First-principles data

Within r²SCAN, the (110) surface of Tl4InBr5 [I4/m] (14.6 Å film) is found to have a surface energy γ of 0.12 J/m^2.